Computed values

crystal; symmetry; case; functional; remark; surface energy per unit area [J/m^2]
Hg2NaRbBr6; R-3; (11-20)-oriented surface, 7.1 Å thick film; PBEsol+D3; doubtful: it includes the strain energy of another functional's geometry; 0.2
Ni2Co2Ru; C2/m; (100)-oriented surface, 3.6 Å thick film; HISS; doubtful: it includes the strain energy of another functional's geometry; 1.9
B5P2AsSb2; R3m; (11-20)-oriented surface, 6.9 Å thick film; BLYP+D3(BJ); doubtful: it includes the strain energy of another functional's geometry; 1.6
InPd2Mg3; P4/mmm; (110)-oriented surface, 4.4 Å thick film; vdW-DF3-opt1; doubtful: it includes the strain energy of another functional's geometry; 1.1
AlIr2TiY; I-4m2; (100)-oriented surface, 4.0 Å thick film; SOGGA; -; 1.9
ZnTa2Ti2; Fmmm; (010)-oriented surface, 4.3 Å thick film; HSE06; doubtful: it includes the strain energy of another functional's geometry; 2.1
AuRbTe; P63/mmc; (11-20)-oriented surface, 7.0 Å thick film; HSE12s; doubtful: it includes the strain energy of another functional's geometry; 0.2
Hf2NbGa; P4/mmm; (110) surface, 7.3 Å film; BEEF-vdW; doubtful: it includes the strain energy of another functional's geometry; 1.9
HfInAgS3; Cmcm; (110)-oriented surface, 7.0 Å thick film; MACE-MPA-0 (machine-learned potential); -; 0.4
MnBaN3; Cmcm; (100)-oriented surface, 6.2 Å thick film; MACE-MPA-0 (machine-learned potential); doubtful: the cells may differ in a second way, such as a distortion that only some of them made, so their differences needn't come from the stated change; 0.8
AgCaBa4; P4/mmm; (110)-oriented surface, 5.8 Å thick film; PBEsol; -; 0.4
PdPt2LaSi2; P-3m1; (11-20)-oriented surface, 10.5 Å thick film; r²SCAN; -; 1.5